Simulation summary

compound  symmetry  theory  bulk modulus B0 [GPa]
Zn2IrRu  R-3m  r2SCAN  212
Ru3Sc3SiAs2  P-62m  r2SCAN  169
KRuP2O8  C2/m  r2SCAN  41
Cd5Ti3B4  P-6m2  r2SCAN  115
WEuO2N  P4/mmm  r2SCAN  235
PdErB4  I4/mmm  r2SCAN  195
InCu4Ti2Li  R-3m  r2SCAN  118
WTiB2  Pmc21  r2SCAN  294